Calculated properties

reaction Rh(MeCp)(chd)* + O* → Rh(cyclo[CH2CHCHCHCHCH])(MeCp)* + OH* on Rh(100), chd: 1,3-cyclohexadiene; harmonic transition-state theory on RPBE//rev-vdW-DF2 (remark: a bond is so stretched that an adsorbate may be little more than its pieces); log10(k_rev/s⁻¹) at 300 °C, per site at unit coverages -3.0
reaction Ir(CH2CHCHCH2)(Cp)* + O* → Ir(cyclo[CCHCHCHCH])(CH2CHCHCH2)* + OH* on Ir(100); harmonic transition-state theory on r2SCAN+rVV10//rev-vdW-DF2 (remark: the same calculation in rev-vdW-DF2 missed its lab check on barriers; an adsorbate's ring lies on the surface, and has nearly left its metal); log10(k_rev/s⁻¹) at 300 °C, per site at unit coverages -27.3
bond-breaking step CH3CH2I* → C2H5* + iodine adatom on ruthenium (0001) with a preadsorbed CH2CHCH2 density of 2.9 nm⁻², lateral cell area: 1.02 nm²; harmonic transition-state theory on RPBE//rev-vdW-DF2 (remark: the program warned about an electronic state); log10(k_rev/s⁻¹) at 300 °C, per site at unit coverages 1.4
SiH2Cl2* → SiHCl2* + H* step on a NiSi(111) slab with Ni/Si termination and 1.3 iPr-amd per nm² already adsorbed, 1.54 nm² cell, iPr-amd: N,N'-diisopropylacetamidinate; harmonic transition-state theory on RPBE//rev-vdW-DF2 (remark: the saddle is mainly another motion than the bond's breaking); log10(k_rev/s⁻¹) at 300 °C, per site at unit coverages 2.7; log10 of the probability of reaction per impinging gas molecule at 300 °C, provided the layer does not block it -11.8